Calculated properties

With r2SCAN with HSE06 band edges, we obtain for crystalline MgTa on amorphous ZrO2 with 2 O/nm² between them (remark: a learned potential made the glass; doubtful) a Schottky barrier Φp of 4.417 eV.
With r2SCAN with HSE06 band edges, we obtain for a film of Ca3Sr on a-HfO2 (remark: a learned potential made the glass; doubtful) a Schottky barrier Φp of 4.579 eV.